Q: What does rev-vdW-DF2 give for the band of the antisymmetric Hf-Cl stretch of Cl bonded to Hf (one mode per cell) at the reacting site after the step Sn-O-H* + HfCl4 → Sn-O-HfCl3* + HCl (earlier: SnCl4 binds at O-H and loses Cl as HCl, then H2O replaces the grafted group's Cl with OH, releasing HCl (three times)) on hydroxylated (101) face of α-cristobalite SiO2 with 4.9 OH nm⁻² present as single silanols (cell covering 1.6 square nanometres) (remark: the product may have lower forms)?
A: The mean bond distance of the stretching bonds is 2.395 Å.